Calculated properties

Within PBE, the YInP2(11-20) surface [R-3m] (4.0 Å film) is found to have an IP of 4.79 eV. Au_In⁰ (4-fold site) in RbAu4In6 [P-6m2] (33-atom cell, from the pure elements) was studied in PET-OMAD-S (machine-learned potential), where its defect formation energy equals 0.47 eV. Sn_As in SrPd2As2 [I4/mmm] (1 in 10) was studied in rSCAN (remark: doubtful: it includes the strain energy of another functional's geometry), where its ΔE_sub equals 0.28 eV. Sn_In (next to 4 As) in In2Ga2As3Sb [R3m] (1 in 8) was studied in LDA (remark: doubtful: it includes the strain energy of another functional's geometry), where its ΔE_sub equals 0.65 eV. Ta_W (site 3 of 4) in ordered WS0.75Te1.25 [Pm] (12.5% Ta) was studied in rev-vdW-DF2, where its average DOS within approximately ±0.4 eV of the Fermi level equals 0.344 states/eV per atom. the Cd2ZnTe3(110) surface [Cmc2_1] (4.4 Å film) was studied in PBEsol, where its IP equals 5.67 eV. The (101) surface of HfO2 [P42/nmc] (11.7 Å film) was studied in PBEsol, where its IP equals 6.82 eV. Within AM05, KNi2Se2 [I4/mmm] is found to have an average DOS within approximately ±0.4 eV of the Fermi level of 1.128 states/eV per atom. Within r²SCAN, Sn_Al in AgSb2AlTe5 [P3m1] (1 in 4) (remark: doubtful: it includes the strain energy of another functional's geometry) is found to have a ΔE_sub of 0.36 eV. Ni3AgIn8 [P422] was studied in LDA (remark: doubtful: it includes the strain energy of another functional's geometry), where its formation energy per atom equals -0.02 eV/atom. When MnHg (Pm-3m) is measured, the ordered moment is 3.7 μB (powder, for Mn, neutron diffraction). CsCl-type MnHg [Pm-3m] was studied in revTPSS, where its average DOS within approximately ±0.4 eV of the Fermi level equals 0.556 states/eV per atom and its maximum atom-resolved spin moment equals 3.941 μB. Pd_Au (2-fold site) in Au2P3 [C2/m] (1 in 12) was studied in WC (remark: doubtful: it includes the strain energy of another functional's geometry), where its ΔE_sub equals -0.24 eV.